Computed values

- amorphous InGaZnO4, Ga atom (bonded to 4 O; 3.39 Å from the defect) at an O vacancy holding two H (charge 0; as two H on metals; the missing O was bonded to 3 In and 1 Zn; nearest metals In at 1.8 Å, Zn at 2.0 Å, In at 2.2 Å, In at 2.6 Å and Ga at 3.5 Å): r2SCAN meta-GGA (remark: not checked against measurements; a learned potential made the glass; includes a lasting rearrangement of the glass; with the core hole its sign may differ) initial-state Ga 1s core-level binding energy shift relative to the Ga average in the defect-free film -0.33 eV, Ga 1s binding energy shift in the initial-state approximation, relative to the same atom without the defect 0.09 eV